Within DFT-r2SCAN, Ag4Zn4Al in I4/mmm is found to have an unscreened plasma frequency of 7.51 eV, a root-mean-square Fermi velocity of 13.1 ×10⁵ m/s, a bulk resistivity × electron mean free path of 11.8 ×10⁻¹⁶ Ω m², a lowest free-carrier plasma energy of 7.03 eV, a max. plasma freq. of 8.38 eV and a product of resistivity and electron mean free path along the most favourable axis of 9.76 ×10⁻¹⁶ Ω m². Within r2SCAN+rVV10, La4Te3S in R-3m is found to have an unscreened plasma frequency of 2.82 eV, a root-mean-square Fermi velocity of 4.10 ×10⁵ m/s, a bulk resistivity × electron mean free path of 27.5 ×10⁻¹⁶ Ω m², a lowest free-carrier plasma energy of 2.41 eV, a max. plasma freq. of 3.01 eV and a product of resistivity and electron mean free path along the most favourable axis of 25.1 ×10⁻¹⁶ Ω m². LaTaGe3 in P63/mmc was studied in DFT-r2SCAN, where its unscreened plasma frequency equals 3.41 eV, its root-mean-square Fermi velocity equals 4.31 ×10⁵ m/s, its bulk resistivity × electron mean free path equals 21.3 ×10⁻¹⁶ Ω m², its lowest free-carrier plasma energy equals 3.22 eV, its max. plasma freq. equals 3.75 eV and its product of resistivity and electron mean free path along the most favourable axis equals 18.0 ×10⁻¹⁶ Ω m². Ba2Pt2Al in R-3m was studied in r2SCAN+rVV10, where its unscreened plasma frequency equals 3.40 eV, its root-mean-square Fermi velocity equals 5.11 ×10⁵ m/s, its bulk resistivity × electron mean free path equals 23.7 ×10⁻¹⁶ Ω m², its lowest free-carrier plasma energy equals 1.78 eV, its max. plasma freq. equals 3.97 eV and its product of resistivity and electron mean free path along the most favourable axis equals 18.1 ×10⁻¹⁶ Ω m².